Calculated properties

Within r²SCAN, ordered Hg₀.₇₅Cd₀.₂₅Se₀.₂₅S₀.₂₅Te₀.₅ in Pm is found to have an enthalpy of mixing ΔH_mix from the R3m end members Hg₃CdSe₂Te₂ and Hg₃CdS₂Te₂ of -0.574 meV/atom.